DFT results

According to rev-vdW-DF2, monoclinic SrBi2O4 in C2/m, monoclinic has a formation enthalpy of -1.9 eV per atom.

According to DFT (PBEsol), a (110)-oriented monoclinic In6Ga2Bi surface in C2/m, monoclinic (8.5 Å film) has a density of states N(E) averaged over approximately E_F ± 0.2 eV of 0.406 states/eV per atom.

According to DFT (PBEsol), a H_{i} (q = 0) center in rhombohedral Y8Si3Te3Se in R-3m, rhombohedral (30-atom cell, from the pure elements) has an E_f of -0.7 eV.

According to OFR2, orthorhombic V11Ir in Immm, orthorhombic has a density of states N(E) averaged over approximately E_F ± 0.4 eV of 1.260 states/eV per atom.

At the DFT (r2SCAN) level, Sc substituting for W in 2H-WTe2 in P63/mmc (1 in 8) (remark: doubtful) shows a total spin magnetic moment of the cell of 0.344 μB and a maximum atom-resolved spin moment of 0.087 μB.

According to DFT (PBEsol), orthorhombic Sr2CdO3 in Immm, orthorhombic has a V/N of 16 A^3/atom.

At the optB88-vdW level, a Bi_{Y} center in fergusonite YNbO4 in C2/c, monoclinic (1 in 4) (remark: doubtful: it includes the strain energy of another functional's geometry) shows a substitution energy E_sub of 6.7 eV.

According to DFT (r2SCAN), Ru6Co6CuNi3 in Fmm2 has a density of states N(E) averaged over approximately E_F ± 0.4 eV of 0.915 states/eV per atom, a spin polarization P close to the Fermi level of 0.60 % and a maximum atom-resolved spin moment of 2.044 μB.

At the hybrid DFT (HSE06) level, orthorhombic Mg2CdHgTe4 in Amm2, orthorhombic shows a computed largest energy gap near the Fermi level of 1.608 eV and a computed energy separation between the highest filled and lowest empty states of 1.608 eV.

At the TM level, a P_{N} center in orthorhombic Zr3InN in Cmcm, orthorhombic (1 in 6) shows a density of states N(E) averaged over approximately E_F ± 0.4 eV of 0.582 states/eV per atom.

According to hybrid DFT (HSE06), a (001) surface slab of TaNb2 (about 10 Å thick, with Ni for the outermost Nb) has an electron work function of 4.6 eV.

According to r2SCAN+D3(BJ), a (001)-oriented monoclinic Sc2NO surface in C2/c, monoclinic (11.1 Å film) has an electron work function of 1.6 eV.

According to r2SCAN+SOC, orthorhombic AuCu2Zn in F222, orthorhombic has a density of states N(E) averaged over approximately E_F ± 0.4 eV of 0.285 states/eV per atom.

At the HISS level, an In_{Mo} center in Y2Mo2O7 pyrochlore (1 in 8) shows a total spin magnetic moment of the cell of 13 μB and a maximum atom-resolved spin moment of 1.355 μB.

At the hybrid DFT (HSE06) level, a (010)-oriented monoclinic IrPdSi2 surface in P21/m, monoclinic (8.8 Å film) shows a computed energy gap of 0.0 eV.

According to r2SCAN+D3(BJ), a Se_{I} center (next to 1 Ca and 2 Cd) in monoclinic CaCdI4 in C2/m, monoclinic (1 in 24) has an a of 15.83 Å, a lattice constant b of 4.356 Å, a c of 7.573 Å, a ⟨d⟩ from the doped site to its 3 NNs of 2.795 Å and a lattice volume change on a per-atom basis of -0.260 %.

According to r2SCAN+rVV10, tetragonal Hf2Ti7MnNb2N12 in I4mm, tetragonal (middle pair) (remark: doubtful: it includes the strain energy of another functional's geometry) has an energy change ΔE on forming the pair from isolated defects of -0.046 eV.

At the DFT (r2SCAN) level, rhombohedral Ba8Pt3S in R-3m, rhombohedral shows a formation enthalpy of -0.9 eV per atom.

According to vdW-DF2, orthorhombic BaZnGa in Pnma, orthorhombic (remark: doubtful: it includes the strain energy of another functional's geometry) has a formation enthalpy of -0.3 eV per atom.

According to DFT (PBEsol), a (010)-oriented monoclinic CuGeO3 surface in P21/c, monoclinic (6.8 Å film) has a surface formation energy of 1.0 J/m2.

According to r2SCAN+D3(BJ), a P_{S} center (site 5 of 8) in trigonal Mg3Zn5S8 in P3m1, trigonal (1 in 24) has a total spin magnetic moment of the cell of 1 μB and a maximum atom-resolved spin moment of 0.463 μB.

According to HSE03, a sheet of Pb2HgO2Cl2 in C2/m (1 layer) has a computed minimum direct band gap of 3.969 eV.

According to DFT (LDA), a 2D sheet of monoclinic MgCdI4 in P2/m, monoclinic (1 layer) has an ionization energy of 6.2 eV.

At the DFT (r2SCAN) level, Fe substituting for Mn in MnAlF5 in Cmcm (1 in 6) shows an a of 3.584 Å, a lattice constant b of 9.855 Å, a c of 9.485 Å, a ⟨d⟩ from the doped site to its 6 NNs of 2.109 Å and a lattice volume change on a per-atom basis of -0.567 %.